## BaMgF4 in Cmc21
DFT (r2SCAN) results
electron mass (along b): 0.50 m_e
electron mass (along c): 0.55 m_e
electron mass (along a): 0.60 m_e